With r²SCAN on HSE06 geometries, we obtain for the O(i)-P(C) complex in 4H-SiC (4H polytype, charge 0, spin 1/2, on the quasi-cubic site of C, about C1 symmetry, nucleus: C with 4 Si at 1.84 to 1.89 Å, 1.87 Å from the atom with the most spin) (remark: this charge is never the stable one; probably depends on the cell's size; sensitive to the k-mesh) a Voronoi spin population of the atom of 0.025 electrons.